## InGaZnO4 (amorphous, quench rate = 270 K/ps), Zn atom (bonded to 5 O; 3.46 Å from the defect) at an O vacancy (charge 0; the missing O was bonded to 2 Ga and 1 Zn; nearest metals Zn at 1.6 Å, Ga at 1.8 Å, Ga at 1.8 Å, Zn at 3.2 Å and In at 3.4 Å)
DFT-r2SCAN results
remark: such values missed their lab check; a learned potential made the glass
zinc-67 quadrupolar coupling C_Q: -22.4 MHz
EFG asymmetry parameter η: 0.54